When a Rb2PdSe2(010) slab (Immm) (terminated by Se over Rb2Pd) is calculated with r2SCAN+rVV10, the surface formation energy is 0.6 J/m².

When a ScNb2Al4(101) slab (I4/mmm) (terminated by 2 Al over Nb) is calculated with r²SCAN, the surface formation energy is 1.9 J/m².

When a Pt5P2(001) slab (C2/c) (terminated by Pt over Pt and P) is calculated with r²SCAN, the surface formation energy is 1.6 J/m².

We ran r²SCAN on the (100) surface of Ti5Ge4 (Pnma) (ending in 2 Ti over Ge) and found that its surface formation energy is 1.9 J/m².

We ran r²SCAN on a NbFeP(001) slab (Pnma) (terminated by Fe over P) and found that its surface formation energy is 2.8 J/m².

We ran r²SCAN on the (100) surface of SrSnF6 (Fm-3m) (ending in F over SrSnF4) and found that its surface formation energy is 0.3 J/m².

We ran r²SCAN on a TlPrMo2O8(112) slab (P4/nnc) (terminated by O over O) and found that its surface formation energy is 0.4 J/m².

When an Y2Ru2Si2C(20-1) slab (C2/m) (terminated by YSi over Ru) is calculated with r²SCAN, the surface formation energy is 1.3 J/m².